Simulation summary

## non-crystalline InGaZnO4, In atom (bonded to 6 O; 3.17 Å from the defect) at interstitial H (charge -1; as H on metal; nearest metals Zn at 1.8 Å, In at 2.0 Å, Ga at 2.8 Å, Ga at 3.1 Å and In at 3.2 Å)
HSE06 on r2SCAN geometries results
remark: such values missed their lab check, which had only other elements; a learned potential made the glass; usually not the lowest form at this charge
¹¹⁵In C_Q: -275 MHz